Calculated properties

LaHfRh2 [Cmcm] by DFT (r2SCAN) => La 5d partial density of states at the Fermi level per eV per La atom 0.57, La 4f partial density of states at the Fermi level per eV per La atom 0.069, Hf 5d partial density of states at the Fermi level per eV per Hf atom 0.54, Rh 4d partial density of states at the Fermi level per eV per Rh atom 0.31
Sr2PtAuP2 [P-6m2] by DFT (r2SCAN) => Sr 4d partial density of states at the Fermi level per eV per Sr atom 0.091, Pt 5d partial density of states at the Fermi level per eV per Pt atom 0.25, Au 5d partial density of states at the Fermi level per eV per Au atom 0.075, P 3p partial density of states at the Fermi level per eV per P atom 0.24
ErMn4Al8 [I4/mmm] by DFT (r2SCAN) => Er 5d partial density of states at the Fermi level per eV per Er atom 0.27, Mn 3d partial density of states at the Fermi level per eV per Mn atom 0.49, Al 3p partial density of states at the Fermi level per eV per Al atom 0.12
Ni3InGa2 [P6/mmm] by DFT (r2SCAN) => Ni 3d partial density of states at the Fermi level per eV per Ni atom 0.53, In 5s partial density of states at the Fermi level per eV per In atom 0.041, In 5p partial density of states at the Fermi level per eV per In atom 0.20, Ga 4s partial density of states at the Fermi level per eV per Ga atom 0.029, Ga 4p partial density of states at the Fermi level per eV per Ga atom 0.35